DFT results

At the DD-PBE0 on HSE06 geometries level, the aluminum-chromium pair (Al_Si–Cr_i) in silicon (charge 0, spin 5/2, about C3v symmetry, nucleus: Si with 4 Si at 2.32 to 2.41 Å and 1 Cr at 2.50 Å, 2.5 Å from the atom with the most spin, mean of 3 alike) shows a Voronoi atomic spin population ρ of 0.100 electrons.